Simulation summary

With scalar-relativistic LDA, we obtain for an isolated neutral V–V atom pair (lowest potential curve found, separated-atom asymptote set to zero) (remark: not checked against measurements) an energy relative to the separated atoms at R = 0.5 Å of 991.4 eV, an energy relative to the separated atoms at R = 0.6 Å of 519.7 eV, an energy relative to the separated atoms at R = 0.7 Å of 274.7 eV, an energy relative to the separated atoms at R = 0.8 Å of 150.4 eV, an energy relative to the separated atoms at R = 0.9 Å of 83.79 eV and an energy relative to the separated atoms at R = 1 Å of 46.23 eV. Calculations on Hg on Hf's site in monoclinic HfO2 (space group P21/c) (net spin 1 μB at charge -3 and 0 μB at charge -4, in a metastable form at charge -4) with DD-r2SCAN (remark: one charge is never the lowest (negative U); such values missed their lab check) yield a vertical defect-to-conduction-band transition energy, initial charge -4 of 3.12 eV.